Hf3ScAg4 [I4mm]
functional: MACE-MPA-0 (machine-learned potential)
bulk modulus B0: 112 GPa

BeZnTe2 [Pmn21]
functional: DFT (PBEsol)
bulk modulus B0: 55 GPa

Ta2Mn [P21/m]
functional: DFT (PBEsol)
bulk modulus B0: 226 GPa

Ba2CaWO6 [I4/m]
functional: r2SCAN meta-GGA
bulk modulus B0: 124 GPa

Ta8Au [I4/mmm]
functional: DFT (PBEsol)
bulk modulus B0: 212 GPa

B3N2P [Imm2]
functional: GFN1-xTB (tight binding)
bulk modulus B0: 272 GPa

Hg3GeS4 [P1]
functional: rVV10
bulk modulus B0: 38 GPa

AgBiW2O8 [P-1]
functional: r2SCAN meta-GGA
bulk modulus B0: 91 GPa

TiRu2PtAl2 [Cmmm]
functional: DFT (PBEsol)
bulk modulus B0: 223 GPa

CdHgZn2S4 [Cm]
functional: MACE-MPA-0+D3(BJ) (machine-learned potential)
bulk modulus B0: 67 GPa

BaPdCuGa [R3m]
functional: HSE06 hybrid DFT
bulk modulus B0: 53 GPa

Ti6Mn4FeRu [I4/mmm]
functional: PET-OMat-S (machine-learned potential)
bulk modulus B0: 168 GPa

TiZn2Ge [P4/mmm]
functional: DFT (PBEsol)
bulk modulus B0: 119 GPa

B6PAs3Sb2 [P3m1]
functional: PET-OMat-S (machine-learned potential)
bulk modulus B0: 118 GPa

NaBa2CsCl6 [R3]
functional: PET-MAD-S 1.6+D3(BJ) (machine-learned potential)
bulk modulus B0: 19 GPa

SrPbBr4 [P4/mmm]
functional: PET-OMAD-S (machine-learned potential)
bulk modulus B0: 33 GPa